Computed values

[r2SCAN] B4Sb3P [P-43m]: ΔH_mix relative to BSb (F-43m) and BP (F-43m) = 97.36 meV per atom
[PET-OMAD-S+D3(BJ) (machine-learned potential)] B4SbP3 [No. 215]: ΔH_mix relative to BSb (F-43m) and BP (F-43m) = 97.07 meV per atom